Crystal & Case & Functional & Average distance from each atom to its closest neighbor [Å] & Extent of the slab's atomic coordinates along the surface normal [Å] & Shortest interatomic contact [Å] \\
\hline
rocksalt BaSe & (001) slab, 6.7 Å thin film & DFT-r2SCAN & 3.210 & 3.237 & 3.210 \\